| Crystal | Space group | Theory | Result |
|---|---|---|---|
| Rb3NaCr2Cl9 | P-3m1 | HSE06 | calculated band gap 0.50 eV |
| Y2Rh3Si | R-3m | r2SCAN | resistivity times mean free path along worst axis 19.8 ×10⁻¹⁶ Ω m² |
| Ni2Pt2Zn3 | C2/m | r2SCAN | nearest neighbours (Ni–Zn) 2.51 Å; nearest neighbours (Ni–Pt) 2.58 Å; nearest neighbours (Pt–Zn) 2.59 Å |
| FeNb2O6 | Pbcn | r²SCAN+U | mean Bader charge (Fe) 1.57 e; mean Bader charge (Nb) 2.84 e; mean Bader charge (O) -1.21 e |
| HfAg3Zn12 | P4/mmm | r2SCAN | states at the Fermi level 0.23 per eV per atom |
| HfNb3C4 | Cmmm | r2SCAN | reflectance (450 nm) 34 %; reflectance (550 nm) 35 %; reflectance (633 nm) 43 %; reflectance (650 nm) 45 % |
| KMgCoH6 | P312 | r²SCAN shifted to the HSE06 gap | onset of direct absorption at 1 per μm 4.63 eV; calculated onset above band gap 0.36 eV; onset of direct absorption at 10 per μm 5.97 eV; direct absorption at 589 nm 0.00 per μm; efficiency of an ideal solar cell 0.5 μm thick by direct absorption 0.0 % |
| Sr2Ag2Sn3 | C2/m | r2SCAN | permittivity at 633 nm (ε1) -5.8; permittivity at 633 nm (ε2) 17 |
| HfMnIrAl | I-4m2 | r2SCAN | cohesive energy with spin-orbit coupling 5.53 eV/atom |
| B2F4 | P2_1/c | HSE06 | calculated band gap 6.52 eV |
| NbS3 | P2_1/m | r²SCAN+rVV10 | elastic constant (C11) 198 GPa; elastic constant (C12) 30.6 GPa; elastic constant (C13) 20.9 GPa; elastic constant (C22) 204 GPa; elastic constant (C23) 19.6 GPa; elastic constant (C33) 57.8 GPa |
| KSi2P3 | C2/c | r²SCAN shifted to the HSE06 gap | refractive index at long wavelengths 2.74; electronic permittivity 7.51; refractive index at 589 nm 3.03; birefringence at long wavelengths 0.016; birefringence at 589 nm 0.030; onset of direct absorption at 1 per μm 2.49 eV |